low-density a-InGaZnO$_4$ model with ρ = 4.75 g·cm⁻³, O vacancy (charge +1; the missing O was bonded to 1 Ga and 2 Zn; nearest metals Ga at 1.8 Å, Zn at 2.6 Å, Zn at 2.8 Å, In at 3.0 Å and Ga at 3.7 Å) by r²SCAN (remark: not checked against measurements; a learned potential made the glass; this form is never the stable one in HSE06) => second-moment width √M$_2$ of the full In, Ga and H ESR hyperfine envelope 118.5 mT, standard deviation of the full EPR spectrum due to In, Ga and H hyperfine splittings excluding the largest-contributing nucleus 3.3 mT, spin-density participation ratio normalised to a cell of about 170 atoms 0.023